w-InN, zirconium-for-indium substitution, in the q = +1 charge state; DFT (r2SCAN); Zr off-site displacement Δr: 0.02 Å